Crystal	Space group	System	Functional	Result	experiment
NaYIrO4	Amm2	-	r²SCAN	bulk modulus 132 GPa	-
Cs4ZnO3	P21/c	-	r²SCAN	bulk modulus 24 GPa	-
Rb2LiYI6	Fm-3m	-	r2SCAN+U ΔSCF, scaled to measurement	estimated energy of Ce³⁺'s lowest 4f-5d absorption 3.16 eV	-
Y4C3	Pm-3m	treated as non-magnetic	r²SCAN	density 4.99 g/cm³; cohesive energy 5.86 eV/atom; states at Fermi level 0.606 per eV per atom	-
BaMgSbF	P4/nmm	-	r²SCAN	computed band gap 1.6 eV	-
ScB12	Fm-3m	(211)-oriented surface	PBEsol	surface energy 3.1 J/m²	-
Pb3Te4	R-3m	-	r2SCAN+rVV10	magnetic moment 0.0 μB per atom	-
2H-ZnS	-	-	HSE06	computed least direct gap 3.50 eV	band gap 3.91 eV (2H, 2 K, gap at Gamma)
V2O3(SeO4)2	C2/c	-	HSE06, of the electrons alone, at long wavelengths	birefringence 0.250; refractive index 1.869	-
Ag16In15AsSe16S16	C2	-	HSEsol	computed band gap 1.1 eV	-
Nd3Ni4Si4	Immm	-	r²SCAN	formation energy -0.6 eV per atom	-
Hf2Co2Zn	Immm	(101) surface	r²SCAN	work function 3.5 eV	-
Mg5Zn6	P3m1	-	r²SCAN	shear modulus 28 GPa; Young's modulus 72 GPa	-
ScO	Pmmn	interstitial C	r²SCAN	binding energy of one added C atom 0.00 eV; volume that one added C atom takes up 9.0 Å³; change of the cell's net moment with one C atom added 0.02 μB	-
TaNb3	Fm-3m	(110)-oriented surface	the study of adsorption in BEEF-vdW (on RPBE's structures)	spread of the adsorption energy of O over BEEF-vdW's ensemble 0.20 eV	-
Ca3Al2O6	R3	-	r2SCAN+rVV10	bulk modulus 99 GPa	-